RPBE//r2SCAN+rVV10 predicts that the removal of one surface atom as GeO(g) on Ge(100)-(2×1):Cl (one Cl per dimer atom) with 0.8 O per nm² adsorbed (1.28 nm² supercell) (remark: not checked against measurements; a rebuilt layer, which a real surface needn't reach; an upper bound) has a removal energy of the most easily removed site found, with surface species providing any ligands of 2.31 eV.